Computed values

## tetragonal Fe₅Co₃PdNi intermetallic (space group P4mm, tetragonal)
hybrid DFT (HSE06) results
D(E) averaged from about 0.2 eV below to about 0.2 eV above EF: 0.215 states/eV per atom
spin polarisation near the Fermi level: -9.19 %
largest local magnetic moment (spin contribution): 3.416 μB

## monoclinic Cd₄HgTe₅ (cadmium mercury telluride) (space group Cm, monoclinic)
PET-OMat-S (machine-learned potential) results
minimum optical phonon frequency ω_min at the Γ point (imaginary modes negative): 23.35 cm-1

## cubic MnAl₁₂ intermetallic (space group Im3̄, cubic), tungsten dopant on a manganese site, 1 of 4 replaced
hybrid DFT (HSE06) results
D(E) averaged from about 0.4 eV below to about 0.4 eV above EF: 0.233 states/eV per atom

## Li3UO4 (space group I4/mmm)
LDA+U results
largest local magnetic moment (spin contribution): 1.077 μB

## Ti3N (space group R-3c), Sn substituting for Ti, 1 in 24
DFT (r2SCAN) results
unit cell dimension a: 5.144 Å
c: 14.50 Å
mean dopant–neighbour distance over the 2 closest atoms: 2.461 Å
ΔV/V (per-atom volumes): 1.053 %

## trigonal Mg₃Cu₂Zn₂P₄ (magnesium copper zinc phosphide) (space group P3̄m1, trigonal)
r2SCAN+SOC results
D(E) averaged from about 0.4 eV below to about 0.4 eV above EF: 0.049 states/eV per atom

## orthorhombic RbAsO₂ (space group Pbcm, orthorhombic), neutral lithium interstitial defect, simulation box of 32 atoms
DFT (r2SCAN) results
total magnetic moment per cell: 1 μB
largest local magnetic moment (spin contribution): 0.146 μB

## orthorhombic Ge₃O₄ (010) surface (space group Pbam, orthorhombic), t_film = 20.9 Å
DFT (LDA) results
CBM depth below vacuum: 4.1 eV

## trigonal Pb₂SnSTe₂ (112̄0) surface (space group P3m1, trigonal), t_film = 11.0 Å
DFT (PBEsol) results
IP: 4.5 eV

## trigonal Ca₂CdI₆ (calcium cadmium iodide) (space group P3̄1m, trigonal), two-dimensional crystal, layer number N = 1
r2SCAN+D3(BJ) results
CBM effective mass: 0.82 mₑ

## hexagonal Y₃CuGa₂Al₃ intermetallic (space group P6̄2m, hexagonal)
DFT (r2SCAN) results
mean atomic volume: 20 Å3/atom

## LaRhSn2 (space group Cmcm), (100) surface, 6.8 Å film
DFT (r2SCAN) results
D(E) averaged from about 0.2 eV below to about 0.2 eV above EF: 0.810 states/eV per atom

## monoclinic Zr₄Ta₂C₅ (zirconium tantalum carbide) (space group C2/m, monoclinic), germanium dopant on a carbon site (site 2 of 3), 1 of 15 replaced
MS-B86bl results
remark: doubtful: it includes the strain energy of another functional's geometry
ΔE_sub: 2.8 eV

## tetragonal In₄AlN₅ (indium aluminum nitride) (space group I4̄m2, tetragonal), (100) face, t_film = 5.1 Å
DFT (PBEsol) results
remark: doubtful: the cells may differ in a second way, such as a distortion that only some of them made, so their differences needn't come from the stated change
CBM depth below vacuum: 4.7 eV

## cubic Fe (111) surface (space group Fm3̄m, cubic), t_film = 9.8 Å
DFT (r2SCAN) results
D(E) averaged from about 0.2 eV below to about 0.2 eV above EF: 0.957 states/eV per atom
spin polarisation near the Fermi level: -69.56 %

## tetragonal LaMn₂Al₂C (lanthanum manganese aluminum carbide) (space group P4/mmm, tetragonal), neutral missing aluminum atom, simulation box of 24 atoms
DFT (PBEsol) results
D(E) averaged from about 0.4 eV below to about 0.4 eV above EF: 0.687 states/eV per atom
spin polarisation near the Fermi level: -24.15 %
total magnetic moment per cell: 8.142 μB
largest local magnetic moment (spin contribution): 1.260 μB

## tetragonal VRuNiGa intermetallic (space group I4̄m2, tetragonal), (100) face, t_film = 3.8 Å
DFT (LDA) results
remark: doubtful: it includes the strain energy of another functional's geometry
E_surf: 2.6 J/m^2

## cubic TiNb₃ intermetallic (space group Fm3̄m, cubic), (110) face, t_film = 18.4 Å
DFT (PBEsol) results
remark: doubtful
D(E) averaged from about 0.2 eV below to about 0.2 eV above EF: 1.678 states/eV per atom

## tetragonal NiAgCu₂ intermetallic (space group I4/mmm, tetragonal), (100) face, t_film = 3.7 Å
HISS results
remark: doubtful: it includes the strain energy of another functional's geometry
E_surf: 1.2 J/m^2

## tetragonal Ca₂Sc₂Sb₂P (100) surface (space group I4/mmm, tetragonal), t_film = 12.1 Å
r2SCAN+SOC results
E_vac − EF: 3.2 eV

## rhombohedral Tl₂ZrBr₆ (thallium zirconium bromide) (space group R3̄, rhombohedral), lead dopant on a thallium site, 1 of 8 replaced
PET-OMat-S (machine-learned potential) results
remark: doubtful: it includes the strain energy of another functional's geometry
ΔE_sub: 0.4 eV

## monoclinic MoWVSnS₈ (space group Cm, monoclinic)
DFT (LDA) results
remark: doubtful: it includes the strain energy of another functional's geometry
ΔE_mix vs. Imm2 W₂VSnS₈ and Imm2 Mo₂VSnS₈: -0.996 meV atom⁻¹

## TaH2 (space group Fm-3m), (111) surface, 10.4 Å film
TM results
D(E) averaged from about 0.2 eV below to about 0.2 eV above EF: 0.458 states/eV per atom

## rhombohedral Rb₂SrSe₂O₈ (space group R3̄m, rhombohedral)
hybrid DFT (HSE06) results
computed energy band gap: 6.1 eV

## La4In2O (space group I4/mmm), neutral O vacancy, 35-atom cell
hybrid DFT (HSE06) results
D(E) averaged from about 0.4 eV below to about 0.4 eV above EF: 0.568 states/eV per atom

## tetragonal Sc₂InAlN₄ (scandium indium aluminum nitride) (space group P4mm, tetragonal), titanium dopant on a scandium site (site 2 of 2), 1 of 8 replaced
r2SCAN+rVV10 results
computed largest Eg near the Fermi energy: 0.236 eV
computed E_gap (HOMO-LUMO): 0.000 eV

## AlPS2Se2 (space group P222), neutral S vacancy, 24-atom cell, from the pure elements
r2SCAN+D3(BJ) results
defect formation energy: 2.1 eV

## Pt4SSe7 (space group P3m1), Rh substituting for Pt (site 4 of 4), 1 in 12
HSE06+D3(BJ) results
D(E) averaged from about 0.4 eV below to about 0.4 eV above EF: 0.098 states/eV per atom

## cubic SnGe₄SiN₈ (space group F4̄3m, cubic), gallium dopant on a germanium site, dopant: Ga, 25%
DFT (r2SCAN) results
computed largest Eg near the Fermi energy: 2.333 eV
computed E_gap (HOMO-LUMO): 0.000 eV

## L21 NbRu₂Al
DFT (PBEsol) results
D(E) averaged from about 0.4 eV below to about 0.4 eV above EF: 0.128 states/eV per atom

## tetragonal NaCd₂GaO₄ (sodium cadmium gallium oxide) (space group I4̄2m, tetragonal), neutral missing oxygen atom, relative to the pure elements, supercell of 40 atoms
DFT (PBEsol) results
defect formation energy: 3.2 eV

## monoclinic In₂Ti₂O₇ (indium titanium oxide) (space group C2/m, monoclinic), (110) face, t_film = 10.4 Å
MS-B86bl results
IP: 7.0 eV